DFT (r2SCAN) predicts that HfIr2Pd in P4/mmm has a states at Fermi level with spin-orbit coupling of 0.55 per eV per atom.
DFT (r2SCAN) predicts that Sc3IrSi3 in C2/m has a states at Fermi level with spin-orbit coupling of 0.45 per eV per atom and a cohesive energy with spin-orbit coupling of 5.62 eV/atom.